Calculated properties

| crystal | symmetry | theory | remark | E_f [eV atom⁻¹] |
|---|---|---|---|---|
| tetragonal Al₅Ir₂Rh₃ | P4/mmm | MACE-MPA-0 (machine-learned potential) | - | -1.05 |
| tetragonal Ge₂W | I4/mmm | DFT (r2SCAN) | - | 0.12 |
| Y2ScCuAg2O6 | C2 | DFT (PBEsol) | - | -2.32 |
| Ru5PdSi4 | P4/mmm | hybrid DFT (HSE06) | doubtful: it includes the strain energy of another functional's geometry | -0.63 |